First-principles data

[DFT-r2SCAN] W2Ir3B5 (space group Imm2): E_f = -0.4 eV atom⁻¹
[DFT-r2SCAN] Sr2LaTaO6 (space group P21/c): E_f = -3.4 eV atom⁻¹
[DFT-PBE] BaAu2 (space group Fd-3m): E_f = -0.5 eV atom⁻¹
[r²SCAN+rVV10] Mg9Bi8 (space group R3m): E_f = -0.2 eV atom⁻¹
[DFT-PBE] Ba8Sr5Au4Si2 (space group Immm): E_f = -0.4 eV atom⁻¹
[DFT-r2SCAN] MoReB (space group P4/mbm): E_f = -0.3 eV atom⁻¹
[PBE0] orthorhombic BaF2 (space group Pnma): E_f = -4.0 eV atom⁻¹; vs measured: BaF2 (fluorite type, Fm-3m): formation enthalpy = -287 kcal/mol (298 K)
[r²SCAN+rVV10] VTcBr2Cl4 (space group C2): E_f = -1.2 eV atom⁻¹
[DFT-r2SCAN] LuMnSi (space group Pnma): E_f = -0.7 eV atom⁻¹
[DFT-r2SCAN] Li3Mn2RhP3 (space group P4/nmm): E_f = -0.8 eV atom⁻¹
[r²SCAN+U] Tm2CoPa4O14 (space group C2/m): E_f = -3.8 eV atom⁻¹
[DFT-PBE] half-Heusler TiPdSn (space group F-43m): E_f = -0.6 eV atom⁻¹
[DFT-r2SCAN] K3Cu2AgP2 (space group C2/m): E_f = -0.4 eV atom⁻¹
[DFT-r2SCAN] CsTaCl6 (space group Pmn21): E_f = -1.8 eV atom⁻¹; vs measured: CsTaCl6 (phase not stated): formation enthalpy = -1410 kJ/mol (single crystal, 298 K)
[DFT-r2SCAN] Cs2PaTaO6 (space group Fm-3m): E_f = -3.0 eV atom⁻¹
[DFT-r2SCAN] BaMg2As2 (space group I4/mmm): E_f = -1.1 eV atom⁻¹